Simulation summary

We ran r²SCAN on Sn migration along the hcp Ru (11$\bar{2}$2)[1$\bar{1}$00] symmetric tilt GB (remark: this method missed its lab check) and found that its E$_{m}$(Sn_Ru–V_Ru) along [1$\bar{1}$00] is 2.23 eV and its E$_{m}$(Sn_Ru–V_Ru) along [11$\bar{2}$$\bar{3}$] is 1.83 eV.